DFT results

Formula, Symmetry, Functional, E_f [eV per atom], experiment
tolbachite (CuCl2), C2/m, r2SCAN+U+rVV10, -0.75, formation enthalpy -220.1 kJ/mol (298 K)